Simulation summary

Formula & Case & Theory & Remark & Result \\
\hline
amorphous InGaZnO$_{4}$ & O atom (bonded to 1 In and 2 Ga; 3.62 Å from the defect) at interstitial H (charge -1; as a hydroxyl; nearest metals Zn at 2.3 Å, Zn at 2.5 Å, Ga at 2.6 Å, Zn at 2.6 Å and Ga at 2.7 Å) & HSE06 on r2SCAN geometries & such values missed their lab check; a learned potential made the glass; metals trap two of the electrons, and in HSE06 such forms are almost never as stable as charge +1 & quadrupole coupling C_Q of ¹⁷O 6.02 MHz \\
scission of SiClF* into SiCl* and F* on the (011) face of IrSi terminated by Si (axes b < a < c) & - & harmonic transition-state theory on rev-vdW-DF2 & this method missed its lab check on barriers & log10 of the forward rate constant in s⁻¹ (200 °C) 8.4; log10 of the forward rate constant in s⁻¹ (300 °C) 9.1; log10 of the forward rate constant in s⁻¹ (400 °C) 9.6; log10 of the backward rate constant in s⁻¹ (300 °C, per site at unit coverages) 9.3 \\
TaN(001)/a-HfO$_{2}$/TaN(001) stack & Ta atom (bonded to 5 N at 2.13 to 2.26 Å; in the electrode's outer plane) in a stack & LAK ΔSCF on r2SCAN geometries & atoms' shifts narrowly missed their lab check; one small model of the interface & difference of the Ta 4f binding energy from that of gaseous TaF5 (the solid's counted from the Fermi level, and the gas's from the vacuum level) -11.87 eV; core-level Ta 4f binding-energy shift (relative to the mean line inside the electrode) -0.21 eV \\
elemental silicon (Si) & Zn$_\text{Si}$-H$_\text{i}$ pair, charge -1, atom: Si with 1 Zn at 2.31 Å and 3 Si at 2.33 to 2.34 Å, 2.3 Å from the defect & HSE06 ΔSCF on r2SCAN geometries & such values missed their lab check; one k-point can split like atoms by about 0.3 eV; the frozen core may make Si's shifts 10 to 20% too large & core-level Si 2p binding-energy shift (relative to the perfect crystal) -1.00 eV \\
Cl at the Σ9 (111)/(-1-15)[1-10] asymmetric tilt grain boundary in fcc Cu & one solute atom per 1.00 nm² & RPBE & only its sign in r2SCAN was checked against measurements & Rice-Wang change in the work of separation per solute atom (negative if embrittling) (solute left where the cleavage finds it) -2.29 eV \\
gaseous SnCl3(NC4H8)⁻ & doublet, anion of: trichloro(pyrrolidino)tin & ωB97X-D3(BJ) & - & Hirshfeld charge on the Sn atom 0.39 e; least positive Hirshfeld charge on one Cl atom -0.36 e; most positive Hirshfeld charge on one Cl atom -0.33 e; Hirshfeld charge on the pyrrolidino ligand -0.34 e; Hirshfeld spin population on the Sn atom 0.47; lowest Hirshfeld spin population on one Cl atom 0.09 \\
Σ75 (7-51)[11-2] symmetric tilt grain boundary in rock-salt TiN & - & r²SCAN & - & radius of the largest interstitial hole, to the nearest nucleus 2.10 Å \\
clean (0001) surface of cobalt & Al atom (in CH3Al; bonded to C, and to 3 Co of the surface) of reacted AlMe3 (split into CH3Al (on Co) and 2 × CH3 (on Co)), surface concentration Γ = 1.19 nm⁻² & PBEsol ΔSCF on r2SCAN+rVV10 geometries & not checked against measurements; other products may be lower & core-level Al 2p3/2 binding-energy shift (relative to Al bonded to 3 C in gaseous AlMe3, after adding the adsorbate-free surface's work function) -1.69 eV \\